transition-state theory on rev-vdW-DF2//r2SCAN+rVV10 run on dried a-SiO2 substrate with strained Si exposed at the surface and free OH at 1.4 groups/nm², reaction SiH3Cl → SiH3* + Cl*, 1.45 nm² surface unit cell, gas-phase pressure of 10 Pa (remark: this method missed its lab check on sticking probabilities; one patch of a glass that a learned potential made; the slab has a lower form) finished: activation energy for reaction out of the adsorbed state from the Arrhenius equation at 250 °C = 0.59 eV, log k (base 10, k in s⁻¹) for the surface reaction from the adsorbed state at 250 °C = 6.3, log10 of the back-reaction rate constant in s⁻¹ at 250 °C = -14.7, lg of the reactive collision probability at the surface at 250 °C = -6.5
transition-state theory on ωB97M-V//r2SCAN+rVV10 run on β-Si3N4(0001) with 6.0 OH and 6.0 NH per nm², reaction O-H* + Mo(MeCp)(CO)2(NO) → O-Mo(CO)2(NO)* + MeCpH (Mo(MeCp)(CO)2(NO) = dicarbonyl(methylcyclopentadienyl)(nitrosyl)molybdenum), 1.50 nm² cell, gas at 10 Pa (remark: r2SCAN+rVV10 missed its lab check on sticking probabilities; a higher saddle may lie on the way; an unconfirmed saddle; the slab has a lower form) finished: activation energy for reaction out of the adsorbed state from the Arrhenius equation at 250 °C = 1.71 eV, log k (base 10, k in s⁻¹) for the surface reaction from the adsorbed state at 250 °C = -4.4, lg of the reactive collision probability at the surface at 250 °C = -14.8